First-principles data

[HSE06 ΔSCF on r2SCAN+rVV10 geometries] fluorinated wurtzite ZnO(10-10), with 11.9 F per nm², surface Zn atom (bonded to 2 F and O, and to S of the adsorbate; 0.2 Å below the adsorbate-free surface's top heavy atom) beside intact adsorbed EtSH, coverage 0.75 per nm² (remark: its lab check passed, but had no case like this; the surface is metastable, as it has a lower form; a bond of the surface opens): core-level Zn 2p3/2 binding-energy shift (relative to the substrate's own line) = 0.85 eV